First-principles data

According to r2SCAN meta-GGA, lutetium substituting for yttrium in AlB2-type yttrium diboride (1 in 8) has a substitution energy of -0.3 eV.
According to PBEsol+DMFT, rhombohedral CuCoO3 (R-3) has a largest lasting moment of a d shell in the paramagnet of 0.557 μB and a largest instantaneous moment of a d shell of 1.471 μB.
According to DFT (PBEsol), a neutral calcium self-interstitial in orthorhombic GaNi2Ca2C (Immm) (24-atom cell, from the pure elements) has a defect formation energy of 2.1 eV.
According to DFT (PBEsol), a neutral tellurium-site vacancy (site 1 of 3) in triclinic Sc5SbTe5 (P-1) (33-atom cell) has a density of states within about 0.4 eV of the Fermi level of 0.565 states/eV per atom.
At the r2SCAN meta-GGA level, the (10-10) surface of Mg2Ni3P (P63/mmc) (12.7 Å film) shows a surface energy of 1.6 J/m2.
According to MACE-MPA-0 (machine-learned potential), rhombohedral Ir4As4Te3Se (R3) has a transverse speed of sound in a polycrystal of 2.742 km/s and an elastic Debye temperature of 334.9 K.
At the DFT (PBEsol) level, a (1 1 0)-oriented orthorhombic NiPt3 surface (Pmmm) (6.6 Å film) shows a work function of 5.7 eV.
According to optB88-vdW, Cd4Zn3SeS6 (C2) (middle pair) has a calculated widest gap near the Fermi level of 1.087 eV and a calculated gap between filled and empty levels of 1.087 eV.
According to r2SCAN meta-GGA, a (11-20)-oriented trigonal PtRuBaO6 surface (P312) (10.5 Å film) has a mean distance to the nearest neighbour of 1.961 Å, a distance between the film's outermost nuclei of 10.98 Å and a shortest distance between two atoms of 1.668 Å.
According to HSEsol, cubic ZnSr2SeO6 (Fm-3m) has a mean electron mass of 0.26 m_e.
According to DFT (PBEsol), palladium substituting for platinum in monoclinic PtRu (C2/m) (1 in 18) has a density of states within about 0.4 eV of the Fermi level of 1.011 states/eV per atom.
According to DSH, vanadium substituting for germanium in tetragonal GeS2 (germanium disulfide) (P42/nmc) (1 in 8) has a calculated widest gap near the Fermi level of 2.331 eV, a calculated gap between filled and empty levels of 2.331 eV, a net spin moment of the cell of 1 μB and a largest spin moment on one atom of 1.125 μB. When undoped GeS2 (amorphous) is measured, the optical gap is 3.2 eV (298 K, approximate).
According to HSE06 hybrid DFT, a neutral nitrogen-site vacancy (next to 4 Nb and 2 Ti) in tetragonal NbTi2CN2 (I4mm) (54-atom cell, from the pure elements) (remark: doubtful: it includes the strain energy of another functional's geometry) has a defect formation energy of 2.1 eV.
According to HISS+SOC, a (1 0 1)-oriented tetragonal W2Ca3N6 surface (I4/mmm) (3.8 Å film) (remark: doubtful: this k-mesh is coarse for a metal) has an ionization energy of 5.5 eV.
According to DFT (PBEsol), trigonal BiAlRbH (P3m1) has a volume of 27 Å³/atom.
At the PBEsol+SOC level, rhombohedral MnC2O6 (R-3) (remark: doubtful) shows a mean electron mass of 1.51 m_e.